With PBE, we obtain for MnP-type PtGe a mean density of states in a window of roughly ±0.2 eV centred on E_F of 0.242 states/eV per atom.
With PBEsol, we obtain for the InAu2Bi (11-20) surface (No. 187) (6.6 Å thin film) (remark: doubtful) a mean density of states in a window of roughly ±0.2 eV centred on E_F of 0.557 states/eV per atom.